Computed values

Formula	Symmetry	Case	Method	Remark	Result
monoclinic ordered In₀.₅Al₁.₅O₃	#8	under biaxial strain of +1.6% in the (010) plane	DFT-PBEsol	-	energy difference ΔE with respect to the unstrained lattice 5.575 meV atom⁻¹; average in-plane stress (σ_xx + σ_yy)/2 (tensile > 0) 5.395 GPa
monoclinic ordered Sn₀.₅Ge₁.₅SiN₄	#6	under biaxial strain of +1% in the (001) plane	DFT-PBEsol	-	energy difference ΔE with respect to the unstrained lattice 2.244 meV atom⁻¹; average in-plane stress (σ_xx + σ_yy)/2 (tensile > 0) 3.087 GPa
orthorhombic ordered Si₃.₅Ge₁.₅C₂	#44	under biaxial strain of -3.6% in the (001) plane	MACE-MPA-0 (machine-learned potential)	-	energy difference ΔE with respect to the unstrained lattice 18.03 meV atom⁻¹; average in-plane stress (σ_xx + σ_yy)/2 (tensile > 0) -5.920 GPa
monoclinic B₅GaP₆	#8	under biaxial strain of +1.5% in the (001) plane	GFN1-xTB (tight binding)	-	energy difference ΔE with respect to the unstrained lattice 6.023 meV atom⁻¹; average in-plane stress (σ_xx + σ_yy)/2 (tensile > 0) 4.574 GPa
rhombohedral ordered Ge₁.₅Si₁.₅N₄	#166	[0001] axis strained uniaxially by +2.4%	PET-OMAD-S (machine-learned potential)	-	energy difference ΔE with respect to the unstrained lattice 9.519 meV atom⁻¹; σ (uniaxial, tension positive) 13.92 GPa
monoclinic ordered Ge₀.₅Si₀.₅O₂	#14	ε = +1.5% along [001], all other strain components zero	PET-OMAD-S (machine-learned potential)	-	energy difference ΔE with respect to the unstrained lattice 2.562 meV atom⁻¹; σ (uniaxial, tension positive) 6.306 GPa
Bi₂GeSTe₃	-	two-dimensional (2D) nanosheet, ΔL/L_0 = +4.5% along the in-plane direction orthogonal to a shortest lattice vector, other dimensions clamped	DFT-PBE	-	energy difference ΔE with respect to the unstrained lattice 10.77 meV atom⁻¹; uniaxial stress (tension positive) 3.220 N/m
orthorhombic Nb₂O₅ (niobium pentoxide)	#55	[010] axis strained uniaxially by -0.5%	CHGNet 0.3.0 (machine-learned potential)	doubtful: it relaxed to a cell whose proportions differ from the given one's by over 8%	energy difference ΔE with respect to the unstrained lattice 0.019 meV atom⁻¹; σ (uniaxial, tension positive) -0.061 GPa
C14 Fe₂Sc	#194	under biaxial strain of -1% in the (10-10) plane	PET-OMat-S (machine-learned potential)	-	energy difference ΔE with respect to the unstrained lattice 1.736 meV atom⁻¹; average in-plane stress (σ_xx + σ_yy)/2 (tensile > 0) -1.997 GPa
trigonal ordered Ga₀.₅Al₀.₅N	#156	under biaxial strain of +0.75% in the (0001) plane	DFT-PBE	-	energy difference ΔE with respect to the unstrained lattice 1.584 meV atom⁻¹; average in-plane stress (σ_xx + σ_yy)/2 (tensile > 0) 3.118 GPa
SnWO5	Pmn21	-1.5% uniaxial strain along [100]	PET-OMat-S (machine-learned potential)	doubtful	energy difference ΔE with respect to the unstrained lattice 2.698 meV atom⁻¹; σ (uniaxial, tension positive) -3.974 GPa
tetragonal NaNbO3	P4/mbm	-0.5% biaxial strain in the (100) plane	PET-OMAD-S+D3(BJ) (machine-learned potential)	-	energy difference ΔE with respect to the unstrained lattice 0.635 meV atom⁻¹; average in-plane stress (σ_xx + σ_yy)/2 (tensile > 0) -1.804 GPa
hexagonal MoPZr	#189	under biaxial strain of +1.6% in the (0001) plane, other dimensions fixed	optB88-vdW	doubtful: it includes the strain energy of another functional's geometry	energy difference ΔE with respect to the unstrained lattice -17.76 meV atom⁻¹
monoclinic MoO₈TaV	#8	under biaxial strain of -1.5% in the (010) plane	DFT-PBEsol	-	energy difference ΔE with respect to the unstrained lattice 6.922 meV atom⁻¹; average in-plane stress (σ_xx + σ_yy)/2 (tensile > 0) -5.291 GPa
tetragonal BiCe₂O₂	#139	under biaxial strain of +3% in the (100) plane	PET-OMat-S (machine-learned potential)	-	energy difference ΔE with respect to the unstrained lattice 13.54 meV atom⁻¹; average in-plane stress (σ_xx + σ_yy)/2 (tensile > 0) 3.076 GPa
monoclinic ordered In₀.₂₅Ga₀.₅Al₀.₂₅P	#8	shear strain of +1.5% between the [010] and [001] directions	GFN1-xTB (tight binding)	-	energy difference ΔE with respect to the unstrained lattice 0.567 meV atom⁻¹; shearing stress 0.531 GPa